First-principles data

Formula  Space group  Case  Method  Remark  Result
wurtzite GaN  P63mc  Li on Ga's site next to interstitial H, charge +1, spin 1, about Cs symmetry, nucleus: N with 4 Ga at 1.94 to 1.96 Å, 3.0 Å from the atom with the most spin, mean of 2 alike  HSE  -  principal ¹⁴N hyperfine value (smallest in size) 0.05 MHz; principal ¹⁴N hyperfine value (middle in size) 0.07 MHz; principal ¹⁴N hyperfine value (largest in size) 5.12 MHz; core-polarization part of the isotropic ¹⁴N hyperfine coupling -1.66 MHz
TiN(111) with a full monolayer of NH in the next-layer N positions  -  reaction N-H* + Hf(NEtMe)4 → N-Hf(NEtMe)3* + HNEtMe (first ligand exchange), 0.93 nm² surface cell  rev-vdW-DF2//r2SCAN+rVV10  not checked against measurements; includes a rearrangement after desorption  desorption energy of the gaseous product -0.68 eV
pristine Cu(111)  -  C atom (in C4O4W; bonded to O and W, and to Cu of the surface; one of 2 alike) of the adsorbed product of the step W(CO)5* → W(CO)4* + CO* (earlier: W(CO)6 dissociates at its bond to CO), coverage 1.14 × 10¹⁴ cm⁻²  r2SCAN ΔSCF on r2SCAN+rVV10 geometries  its lab check passed, but had no case like this; the product may have lower forms  core-level C 1s binding energy (from the Fermi level, calibrated to one measured line) 285.53 eV
ZrSi2  Cmcm  Ca on Si's site, the lowest of the inequivalent sites  PBEsol on r2SCAN geometries  not checked against measurements  solution energy (against bulk Ca and bulk Si) 2.26 eV
single adatom of Ti at a step of type A (square microfacet) on Al(111)  -  -  transition-state theory on RPBE with r2SCAN+rVV10's prefactor  the same calculation in r2SCAN+rVV10 missed its lab check on barriers; the adatom is metastable, as it's lower once it enters or rearranges the surface; only a scale, as the barrier is under 3 kT  rate per path of hopping on the terrace (250 °C) 1.6e+11 s⁻¹; rate per path of hopping on the terrace (400 °C) 3e+11 s⁻¹
OH-terminated a-InGaZnO4, reconstructed, then dosed with HCl at 5.2 nm⁻²  -  recoil ejection of ZnCl from the surface, single trajectory, 4.243 eV kick to the whole ZnCl group along the outward normal (1 Zn-O and 2 Zn-Cl surface bonds, Zn 1.47 Å below the topmost atom), 1.16 nm² surface cell at 0 K  r2SCAN molecular dynamics  a learned potential made the glass  gain in potential energy (at 19.3 fs) 0.66 eV; gain in potential energy (at 40.3 fs) 1.57 eV; gain in potential energy (at 65.8 fs) 2.26 eV; gain in potential energy (at 106.3 fs) 2.76 eV; gain in potential energy (at 154.3 fs) 2.94 eV; gain in potential energy (at 223.3 fs) 2.67 eV
β-Si3N4(0001) with 6.0 NH2 and 6.0 NH per nm²  -  reaction N-H* + W(NtBu)2(NMe2)2 → N-W(NtBu)(NHtBu)(NMe2)2* (addition across a double bond), 1.50 nm² cell  r2SCAN+rVV10  charges from the smooth valence density  Bader charge of the reacting H atom at the transition state 0.49 e; Bader charge of the reacting W atom at the transition state 2.50 e
silicon-doped Hf0.75Zr0.25O2 in the polar Pca2_1 phase, Si on 6.25% of cation sites  -  zero stress, one Hf23Zr7Si2O64 special quasirandom structure (SQS)  r²SCAN  -  mean static permittivity (at fixed strain) 25.8; static permittivity along the long axis a (at fixed strain) 19.2; static permittivity along b (at fixed strain) 28.4; static permittivity along the polar axis c (at fixed strain) 29.9
H3PO4-assisted hydrolysis of the Si–N bond of Si(NH2)2-NH in the Si(NH2)2NH(SiH2NH)3 ring (a silicon nitride cluster model) in aqueous solution  -  3 additional explicit water molecules, 1 M etchant, associative mechanism  ωB97M-V/C-PCM//B3LYP-D4  this method missed its lab check  Gibbs energy of the third intermediate relative to the separated reactants (adduct, 25 °C) -1.7 kJ/mol; Gibbs energy of the fourth intermediate relative to the separated reactants (adduct, 25 °C) -22.3 kJ/mol; Gibbs energy of the fifth transition state relative to the separated reactants (Si-O breaks, 25 °C) 15.3 kJ/mol; Gibbs energy of the fifth intermediate relative to the separated reactants (adduct, 25 °C) -40.2 kJ/mol; Gibbs energy of the sixth transition state relative to the separated reactants (H transfer, 25 °C) -4.9 kJ/mol; Gibbs energy of the sixth intermediate relative to the separated reactants (adduct, 25 °C) -12.6 kJ/mol
α-cristobalite SiO2(101) surface with 4.9 single silanol groups/nm²  -  reaction Y-O-H* + Sn(NMe2)4 → Y-O-Sn(NMe2)3* + HNMe2 (next cycle's ligand exchange; following O-H* + YCp3 → O-Y(C5H5)2* + CpH and then O-Y(C5H5)2* + H2O → O-Y(C5H5)(OH)* + CpH and then O-Y(C5H5)(OH)* + H2O → O-Y(OH)2* + CpH; the grafted Y is bonded to three O and one OH of the surface), 1.63 nm² supercell  r2SCAN+rVV10  a surface group had already gained or lost an atom, unlike in the equation; the starting fragment isn't quite the equation's  H-N distance at the transition state (a bond that the reaction forms) 1.33 Å; Sn-O distance at the transition state (a bond that the reaction forms) 2.11 Å; O-H distance at the transition state (a bond that the reaction breaks) 1.20 Å; Sn-N distance at the transition state (a bond that the reaction breaks) 2.22 Å; lower bound on the transition state's imaginary frequency 1090 cm-1
h-BN  P63/mmc  C on B's site next to N on B's site, at the measured lattice, charge 0, spin 1/2, about C1 symmetry, nucleus: N with 1 N at 1.40 Å and 2 B at 1.43 to 1.47 Å, 1.4 Å from the atom with the most spin  r2SCAN on HSE06 geometries  in a test radical the isotropic part was over 25% off the all-electron value  isotropic ¹⁴N hyperfine coupling a -0.56 MHz; axial ¹⁴N hyperfine coupling b (A∥ = a + 2b) 2.48 MHz
attack of H3PO4(aq) that breaks the Si–N bond of SiF3-N(SiH3)2 (a cluster representing silicon nitride)  -  associative path, 1 extra explicit water, 1 M etchant  PBE0-D3(BJ)/SMD//B3LYP-D4  this method missed its lab check; ωB97M-V's Si-N barriers are far below those from measured etch rates  Gibbs energy barrier at 25 °C (largest rise from the reactants or any minimum reached first) 38.7 kJ/mol; log10 of the Eyring rate per bond in s⁻¹ (25 °C, 1 mol/L of etchant) 6.0